First-principles data

When an O atom (bonded to 1 In, 1 Ga and 1 Zn at 1.82 to 2.16 Å) in amorphous InGaZnO4 of low density (5.24 g/cm³) (defect-free, quenched sample 7) is calculated with HSE06 on r2SCAN geometries (remark: such values missed their lab check; a learned potential made the glass), the ¹⁷O quadrupole coupling constant (C_Q) is 4.10 MHz.